DFT results

| Crystal | Space group | System | lab value | Theory | Remark | Result |
|---|---|---|---|---|---|---|
| Cs4H4S3Te | Cm | - | - | GGA-PBEsol | doubtful | hole mass (harmonic mean over directions) 3.373 m_e |
| Au4Ru2Sc3Zr3 | I4/mmm | - | - | r²SCAN | - | bulk modulus 143 GPa |
| Pt4S3Se | I-42m | - | - | PET-OMAD-S (machine-learned potential) | doubtful: the cell and its end members may not have kept one structure | energy of mixing from PtS and PtSe in the P42/mmc structure 12.97 meV/atom |
| PbSn4Te5 | I4 | - | - | GGA-PBEsol | - | density 6.949 g/cm³; mean distance to the nearest neighbour 3.135 Å; lattice constant a 9.993 Å; lattice constant c 6.317 Å; mean distance from the Pb site to its 5 nearest neighbours 3.188 Å |
| V3PdCu | I4mm | - | - | HSE | - | density of states within about 0.2 eV of the Fermi level 0.552 states/eV per atom |
| MgPd5 | Cmmm | - | - | DFT-LDA | - | density of states within about 0.2 eV of the Fermi level 1.067 states/eV per atom |
| Nb3Rh | Pm-3n | - | - | GGA-PBEsol | - | density of states within about 0.2 eV of the Fermi level 0.786 states/eV per atom; shear modulus (Hill average) 92.40 GPa; Young's modulus (Hill average) 243.2 GPa; elastic constant C11 407.9 GPa; elastic constant C12 126.4 GPa; elastic constant C44 69.27 GPa |
| Ti2Co | I4/mcm | - | Ti2Co (Fd-3m): band gap 0 eV (a metal, no gap) | vdW-DF3-opt2 | - | calculated band gap 0.00 eV |
| TiFeTe | F-43m | - | - | B3LYP | - | calculated band gap 2.31 eV |
| Al2Ga3Sb5 | R3m | - | Al0.4Ga0.6Sb (alloy, F-43m): band gap 1.16 eV (300 K, cast ingot, p-type 8.6e17 to 2.8e18 cm-3, optical) | DFT-LDA | doubtful: the gap is so narrow that the bands may be crossed or inverted | calculated smallest direct gap 0.097 eV |
| Br2O2Sr2Zn | C2/m | - | - | GGA-PBEsol | - | energy of formation -2.25 eV per atom |
| wurtzite CSi | - | +2.4% equibiaxial strain in (11-20) | unstrained CSi (3C, F-43m): smallest direct gap 6.0 eV (298 K) | r2SCAN0 | - | calculated smallest direct gap 6.068 eV |
| MgSi2YZn | Pmmm | - | - | optB88-vdW | doubtful: the cell and its end members may not have kept one structure | energy of mixing from Mg2YSi2 and Zn2YSi2 in the P4/mmm structure -23.44 meV/atom |
| Al5Cu4Ni | P4/mmm | - | - | GGA-PBEsol | - | calculated band gap 0.00 eV |
| Al2As3Ga2P | Fmm2 | +1.5% equibiaxial strain in (001) | - | PET-OMat-S (machine-learned potential) | - | volume 23.3 Å³ per atom |
| SrSnP | P4/nmm | - | - | MACE-MPA-0 (machine-learned potential) | - | lowest optical phonon at the zone centre (negative if imaginary) 39.34 cm⁻¹ |
| ScRhPtPd | Pmmm | - | - | WC | - | density of states within about 0.2 eV of the Fermi level 1.022 states/eV per atom; mean Fermi velocity 3.561 10⁵ m/s |
| Rb2NaAuO | P4/mmm | - | - | PBEsol+D3 | doubtful | hole mass (harmonic mean over directions) 1.210 m_e |
| PoS2 | P-1 | - | - | PET-MAD-S 1.6+D3(BJ) (machine-learned potential) | - | volume 26.9 Å³ per atom |
| CNTa2Ti2 | P3m1 | - | - | r2SCAN+SOC | - | volume 13.1 Å³ per atom |
| GaMgScSe2Te2 | C2 | - | - | GGA-PBEsol | without LO-TO splitting | top optical phonon 281 cm⁻¹ |
| ScZrRuPt | I-4m2 | - | - | N12 | - | density of states within about 0.4 eV of the Fermi level 0.715 states/eV per atom |
| GeS4Sn | P2_1 | - | - | HSE | - | energy of formation -0.30 eV per atom |
| AgCdPO4 | I-4 | - | - | MACE-MPA-0+D3(BJ) (machine-learned potential) | - | volume 16.1 Å³ per atom |
| Ga5P3Sb2 | Imm2 | - | - | PET-OMAD-S (machine-learned potential) | - | elastic Debye temperature 311.8 K |
| SiGe4C | P3m1 | at 1.5 GPa | - | DFT-LDA | without LO-TO splitting | top optical phonon 660 cm⁻¹ |
| AlTiZr2 | P4/mmm | - | - | OFR2 | - | energy of formation -0.20 eV per atom |
| SbScSe | I4/mmm | - | - | SOGGA11 | - | lowest optical phonon at the zone centre (negative if imaginary) 22.61 cm⁻¹ |
| BaN2S4SrTa2 | I4mm | - | - | SevenNet-0 (machine-learned potential) | - | lowest optical phonon at the zone centre (negative if imaginary) -66.13 cm⁻¹ |
| O16Ta3VZn6 | Cm | - | - | GGA-PBEsol | - | mean electronic relative permittivity 4.460; long-wavelength refractive index (mean over directions) 2.112 |
| AlPSe3Te | P1 | - | - | r²SCAN | doubtful | hole mass (harmonic mean over directions) 0.783 m_e |
| Se4Te2Zr3 | P-3m1 | - | - | optB88-vdW | - | volume 27.6 Å³ per atom |